* Lu₃ZnN (Pm-3m): r2SCAN volumetric mass density 10.24 g/cc, E_coh 4.80 eV atom⁻¹, DOS at EF 0.29 per eV per atom
* FrCs₂AgAt₄ (I-4m2): r2SCAN+rVV10 volumetric mass density 6.31 g/cc, energy relative to the most stable decomposition products 13 meV per atom
* Th₂Ir₂C (P-3m1): r2SCAN volumetric mass density 13.60 g/cc, energy relative to the most stable decomposition products 641 meV per atom, E_coh 6.98 eV atom⁻¹, DOS at EF 0.59 per eV per atom
* Li₄RhO₄ (P4₂/mnm): r2SCAN volumetric mass density 3.29 g/cc, energy relative to the most stable decomposition products 164 meV per atom, E_coh 4.12 eV atom⁻¹